the gas-phase dissociative electron attachment e⁻ + RuF6 → RuF5⁻ + F by ωB97M-V//ωB97X-D3(BJ) (remark: not checked against measurements; far from the other functionals; a ground state's spin is unsure) => 0 K thermochemical threshold energy -3.26 eV
Pt (111), bare, reaction Mo(PhEt)2 → Mo(PhEt)* + PhEt* (Mo(PhEt)2 = bis(ethylbenzene)molybdenum), 10 Pa gas pressure, 1.07 nm² cell by transition-state theory on r2SCAN+rVV10 (remark: this method missed its lab check on sticking probabilities; a structure isn't fully relaxed; from a constrained structure, not a true saddle; its electronic state is in doubt; with estimated vibrations) => log10 of the fraction of impinging molecules that react at 250 °C 0.0
O$_2$ adsorbed at the hydroxylated (111) facet of bixbyite-structured Y$_2$O$_3$ bearing 3.1 bridging OH groups per nm², intact molecule, surface coverage 0.52 nm^-2 by rev-vdW-DF2//r2SCAN+rVV10 (remark: not checked against measurements; the gap nearly closes, so it's sensitive to the cell and method) => adsorption energy, negative when adsorption is favourable -0.26 eV
reactant complex of the gas-phase reaction Si(CH3)3(NHSi(CH3)3) + SiH3OH → Si(CH3)3(OSiH3) + Si(CH3)3(NH2), singlet; second reactant: a molecular model of a lone silanol, in its smallest model; surface modeled: silica by ωB97X-D3(BJ) => entropy minus the summed entropies of the isolated reactants, all at 1 bar and 298 K -165.4 J/(mol K), q$_{Hirshfeld}$ (first reactant fragment) 0.11 e
antipolar o-ZrO$_2$ (Pbca) with Ti substituted at 12.5% of the cation sites, fully relaxed Zr$_{28}$Ti$_4$O$_{64}$ supercell, one special quasi-random structure by LDA (remark: not checked against measurements) => smallest of the three pseudocubic lattice parameters 4.943 angstrom, intermediate axis length of the pseudocubic unit cell 4.997 angstrom, pseudocubic long-axis length 5.174 angstrom
Zn/Zr co-doped zinc-blende AlN (8.33% Zn and 8.33% Zr, as fractions of cation sites), fully relaxed Al$_{40}$Zn$_4$Zr$_4$N$_{48}$ supercell, one special quasi-random structure by r²SCAN (remark: the same calculation in HSE06 missed its lab check) => calculated band gap (counting any defect levels) 2.33 eV
carbon-bridged OSG (SiCOH) with bridging CH$_2$:O = 1:3 (model Si$_{32}$C$_{16}$O$_{48}$H$_{32}$), one He atom, at one cell's limiting aperture, a ring window of 7 Si, 1 C and 6 O atoms, centered 2.03 Å from the closest atom of the undeformed glass, nearest contact He–O 2.25 Å by PBE0-D3(BJ) on r2SCAN+rVV10 geometries (remark: not checked against measurements; the glass is a bond-switching model) => activation energy for permeation, from the gas phase to the top of the easiest path through the glass 0.32 eV, diffusion barrier (highest point on the lowest-barrier path through the glass, relative to the lowest-energy site) 0.37 eV
a regular Al-O bond near the interface of Al2O3 on GaN(0001), 1.6 Å into the amorphous Al2O3 from interface 1, the Ga face, (0001), of GaN against Al2O3, total charge 0, reaction: among the atoms of Al-O + HF, a step that breaks O-Al, Al-O and O-Al and forms Ga-O, O-Al, O-Al, O-Al, Al-O and Al-F by r2SCAN+rVV10 (remark: one path at one site in one model; a more direct path may be much lower; not checked against measurements) => energy of the transition state with respect to the neutral site plus free HF 1.03 eV
quartz (silicon(IV) oxide) (P3$_2$21, No. 154), complex formed by a missing oxygen atom and a nitrogen dopant on an oxygen site, in the q = -1 charge state by r²SCAN (remark: such values missed their lab check; the frozen core may make Si's shifts 10 to 20% too large) => Si 2p E$_B$(defective) − E$_B$(pristine) in the initial-state picture for an atom 0.8 Å from the defect centre -2.35 eV, Si 2p E$_B$(defective) − E$_B$(pristine) in the initial-state picture for an atom 2.3 Å from the defect centre -1.33 eV, Si 2p E$_B$(defective) − E$_B$(pristine) in the initial-state picture for an atom 2.7 Å from the defect centre -2.00 eV
scission of surface-bound CCCHCHCC into surface-bound CCHCHCC and a carbon adatom on Mo(111) by rev-vdW-DF2 (remark: this method missed its lab check) => intrinsic activation energy of the surface step, from the adsorbed reactant 1.13 eV
Sr-substituted polar orthorhombic ZrO$_2$ with Sr on 3.12% of cation sites and 1.56% of the O sites vacant to compensate it, (111) film, equibiaxial strain +3%, one SQS realization, cell contents Zr$_{31}$SrO$_{63}$ by r2SCAN+rVV10 => mass density ρ 5.780 g/cm³, effective frequency of the polar lattice vibrations 249 cm-1
hexagonal BaGe$_3$ (barium germanide) (P6$_3$/mmc, No. 194), structure optimized with r2SCAN by LAK => average Fermi velocity 12.0 ×10⁵ m/s